r2SCAN+U gives CsRa2Co2F9 (space group R3m) a conduction-band density-of-states effective mass of 21 m_e, an effective density of states for electrons at room temperature of 2.4e+21 cm^-3, a spacing of the two lowest conduction bands in the spin channel of the CBM of 0.87 eV, an absolute energy difference between the majority- and minority-spin conduction band edges of 0.02 eV, a hole DOS effective mass of 26 m_e and a N_V (300 K) of 3.3e+21 cm^-3.

r2SCAN+rVV10 predicts that Au2 Ba1 S1 Se3 Si1 (space group P1) has an effective mass of holes at an angle of 9° to [011̄] of 0.26 m_e, an effective mass of holes at an angle of 10° to [11̄1̄] of 0.43 m_e and a hole effective mass at 6° from the a axis of 1.6 m_e.

DFT (r2SCAN) gives Mg1 Si2 (space group R3̄m) (remark: metallic, and in good metals electrons carry most of the heat) a κ_e (Wiedemann–Franz, 300 K) of 23 W/(m·K), a Pugh's ratio B/G of 1.71, a longitudinal sound velocity of 7.34 km s⁻¹, a shear wave velocity of 4.21 km s⁻¹, a mean acoustic wave velocity of 4.68 km s⁻¹, a T_D of 520 K and a κ_min of 1.2 W/(m·K).

DFT (r2SCAN) predicts that Ag2 F8 Sr1 Ti1 (space group P2/m) has a Pugh's ratio B/G of 2.56, a longitudinal sound velocity of 3.74 km s⁻¹, a shear wave velocity of 1.90 km s⁻¹, a mean acoustic wave velocity of 2.13 km s⁻¹, a T_D of 258 K and a κ_min of 0.69 W/(m·K).

DFT (r2SCAN) predicts that Al1 Ca2 Zn3 (space group Fmmm) has a worst-axis ρ_0λ of 15.5 ×10⁻¹⁶ Ω m².

DFT (r2SCAN) predicts that antiperovskite Ca3SnO (space group Pm-3m) has a Pugh's ratio B/G of 1.17, a longitudinal sound velocity of 5.84 km s⁻¹, a shear wave velocity of 3.70 km s⁻¹, a mean acoustic wave velocity of 4.07 km s⁻¹, a T_D of 430 K and a κ_min of 0.93 W/(m·K).

DFT (r2SCAN) gives ordered Hf₁.₅Zr₁.₅Sn (space group Pmmm) an imaginary dielectric function ε_2 (interband only) at 0.5 eV of 71, an imaginary dielectric function ε_2 (interband only) at 0.75 eV of 53, an imaginary dielectric function ε_2 (interband only) at 1 eV of 44, an imaginary dielectric function ε_2 (interband only) at 1.25 eV of 37, an imaginary dielectric function ε_2 (interband only) at 1.5 eV of 30 and an imaginary dielectric function ε_2 (interband only) at 2 eV of 12.

hybrid DFT (HSE06) predicts that Ir1 La1 P2 Pt1 (space group P4/nmm) has a calculated VBM–CBM gap of 0.00 eV.

r2SCAN+rVV10 predicts that K2Li3I5 (space group C2/m) has an electric field gradient V_zz at K of 0.21 ×10²¹ V/m², a potassium electric field gradient (EFG) asymmetry parameter of 0.51, a modulus of the potassium nuclear quadrupole coupling e²Qq/h of 0.301 MHz and a highest zero-field quadrupole resonance frequency of the K nuclei of 0.157 MHz.

DFT (r2SCAN) predicts that Sc2ZnAl5 (space group Pbam) has an electronic DOS at the Fermi energy of 0.30 per eV per atom.

DFT (r2SCAN) predicts that VWIr2 (space group Cmmm) has an electronic DOS at the Fermi energy of 0.73 per eV per atom.

DFT (r2SCAN) gives P1 Pd1 Sr1 (space group I4₁md) a worst-axis ρ_0λ of 24.5 ×10⁻¹⁶ Ω m².